Simulation summary

According to ωB97M-V/SMD//B3LYP-D4, the intermediate in the aqueous cleavage of the Si-F bond of Si(OH)3-F by OH⁻ (no further explicit waters, etchant at 1 mol/L, associative path; at this point: adduct) has a Wiberg bond index of the Si–F bond to the leaving group of 0.44, a q_IAO(central Si) of 1.91 e and an IAO atomic charge on the departing F atom of -0.68 e.